RPBE on rescaled r2SCAN geometries run on cobalt disilicide (CoSi2) (Fm-3m), freestanding 3.01-nm-thick (110)-oriented thin film, 16 atomic layers, 300 K, current along [001] (remark: not checked against measurements) finished: conductance per unit width in the ballistic limit = 21.7 G₀/nm, G_ballistic/A = 0.553 ×10¹⁵ S/m², ballistic conductance per unit area normalised by its bulk value = 0.703, conductivity normalised by its bulk value at the same constant τ = 0.477
PBEsol on rescaled r2SCAN geometries run on ruthenium (Ru) (P63/mmc), freestanding 1.71-nm-thick (0001)-oriented thin film, 8 atomic layers, with 7.9 H atoms/nm² adsorbed in an ordered layer on the top face, 300 K, current along [11-20] (remark: not checked against measurements) finished: width-normalized ballistic conductance at ΔE_F = -0.2 eV = 30.0 G₀/nm, width-normalized ballistic conductance at ΔE_F = -0.1 eV = 30.3 G₀/nm, width-normalized ballistic conductance at ΔE_F = +0.1 eV = 30.9 G₀/nm, width-normalized ballistic conductance at ΔE_F = +0.2 eV = 33.2 G₀/nm
RPBE on rescaled r2SCAN geometries run on MoSi2 (I4/mmm), free-standing 0.78 nm thick (001) film, 6 atomic layers, both faces Si-terminated and cut 1.29 Å above the next Mo layer, with 9.7 N atoms/nm² adsorbed in an ordered layer on the top face, 300 K, current along [010] (remark: not checked against measurements) finished: conductance per unit width in the ballistic limit = 5.21 G₀/nm, G_ballistic/A = 0.511 ×10¹⁵ S/m², ballistic conductance per unit area normalised by its bulk value = 4.58, conductivity normalised by its bulk value at the same constant τ = 2.52
PBEsol + non-self-consistent spin-orbit coupling run on platinum (Pt) (Fm-3m), freestanding 0.23-nm-thick (111)-oriented thin film, 1 atomic layer, 300 K, current along [10-1] (remark: not checked against measurements) finished: width-normalized ballistic conductance at ΔE_F = -0.2 eV = 6.10 G₀/nm, width-normalized ballistic conductance at ΔE_F = -0.1 eV = 5.05 G₀/nm, width-normalized ballistic conductance at ΔE_F = +0.1 eV = 6.32 G₀/nm, width-normalized ballistic conductance at ΔE_F = +0.2 eV = 5.83 G₀/nm
RPBE on rescaled r2SCAN geometries run on copper dialuminide (CuAl2) (I4/mcm), freestanding 1.84-nm-thick (110)-oriented thin film, 17 atomic layers, both faces Al-terminated and cut 1.35 Å above the next Al layer, with 4.9 H atoms/nm² adsorbed in an ordered layer on the top face, 300 K, current along [001] (remark: not checked against measurements) finished: width-normalized ballistic conductance at ΔE_F = -0.2 eV = 16.3 G₀/nm, width-normalized ballistic conductance at ΔE_F = -0.1 eV = 16.7 G₀/nm, width-normalized ballistic conductance at ΔE_F = +0.1 eV = 17.2 G₀/nm, width-normalized ballistic conductance at ΔE_F = +0.2 eV = 16.0 G₀/nm
PBEsol on rescaled r2SCAN geometries run on copper (Cu) (Fm-3m), freestanding 3.93-nm-thick (100)-oriented thin film, 22 atomic layers, 300 K, current along [001] (remark: not checked against measurements) finished: width-normalized ballistic conductance at ΔE_F = -0.2 eV = 53.1 G₀/nm, width-normalized ballistic conductance at ΔE_F = -0.1 eV = 54.4 G₀/nm, width-normalized ballistic conductance at ΔE_F = +0.1 eV = 56.0 G₀/nm, width-normalized ballistic conductance at ΔE_F = +0.2 eV = 56.5 G₀/nm
RPBE on rescaled r2SCAN geometries run on silver (Ag) (Fm-3m), freestanding 0.47-nm-thick (111)-oriented thin film, 2 atomic layers, 300 K, current along [1-21] (remark: not checked against measurements) finished: conductance per unit width in the ballistic limit = 5.57 G₀/nm, G_ballistic/A = 0.888 ×10¹⁵ S/m², ballistic conductance per unit area normalised by its bulk value = 1.07, conductivity normalised by its bulk value at the same constant τ = 1.04
PBEsol on rescaled r2SCAN geometries run on cobalt monosilicide (CoSi) (P213), freestanding 1.1-nm-thick (100)-oriented thin film, 20 atomic layers, both faces Co/Si-terminated and cut 0.87 Å above the next Co/Si layer, 300 K, current along the more conductive in-plane <100> axis (remark: not checked against measurements; functionals differ widely on its moments) finished: conductance per unit width in the ballistic limit = 5.02 G₀/nm, G_ballistic/A = 0.355 ×10¹⁵ S/m², ballistic conductance per unit area normalised by its bulk value = 4.69, conductivity normalised by its bulk value at the same constant τ = 3.69
PBEsol on rescaled r2SCAN geometries run on Mo (Im-3m), free-standing 2.9 nm thick (110) film, 13 atomic layers, with 7.1 H atoms/nm² adsorbed in an ordered layer on the top face, 300 K, current along [1-1-1] (remark: not checked against measurements) finished: width-normalized ballistic conductance at ΔE_F = -0.2 eV = 41.5 G₀/nm, width-normalized ballistic conductance at ΔE_F = -0.1 eV = 42.8 G₀/nm, width-normalized ballistic conductance at ΔE_F = +0.1 eV = 46.6 G₀/nm, width-normalized ballistic conductance at ΔE_F = +0.2 eV = 50.7 G₀/nm
r2SCAN meta-GGA run on nickel monoaluminide (NiAl) (Pm-3m), freestanding 3.04-nm-thick (110)-oriented thin film, 15 atomic layers, with 8.6 N atoms/nm² adsorbed in an ordered layer on the top face, 300 K, current along [1-10] (remark: not checked against measurements; the adsorbed layer is unstable against desorbing as molecules) finished: conductance per unit width in the ballistic limit = 23.6 G₀/nm, G_ballistic/A = 0.602 ×10¹⁵ S/m², ballistic conductance per unit area normalised by its bulk value = 0.585, conductivity normalised by its bulk value at the same constant τ = 0.414, ballistic conductance normalised by that of the bare film for the same transport direction = 0.673
r2SCAN meta-GGA run on NiSi (Pnma), free-standing 0.5 nm thick (010) film, 3 atomic layers, 300 K, current along [001] (remark: not checked against measurements) finished: width-normalized ballistic conductance at ΔE_F = -0.2 eV = 4.08 G₀/nm, width-normalized ballistic conductance at ΔE_F = -0.1 eV = 4.07 G₀/nm, width-normalized ballistic conductance at ΔE_F = +0.1 eV = 5.07 G₀/nm, width-normalized ballistic conductance at ΔE_F = +0.2 eV = 5.54 G₀/nm
PBEsol on rescaled r2SCAN geometries run on scandium trialuminide (Al3Sc) (Pm-3m), freestanding 0.71-nm-thick (111)-oriented thin film, 3 atomic layers, with 3.5 N atoms/nm² adsorbed in an ordered layer on the top face, 300 K, current along [10-1] (remark: not checked against measurements) finished: width-normalized ballistic conductance at ΔE_F = -0.2 eV = 3.90 G₀/nm, width-normalized ballistic conductance at ΔE_F = -0.1 eV = 3.52 G₀/nm, width-normalized ballistic conductance at ΔE_F = +0.1 eV = 3.01 G₀/nm, width-normalized ballistic conductance at ΔE_F = +0.2 eV = 3.55 G₀/nm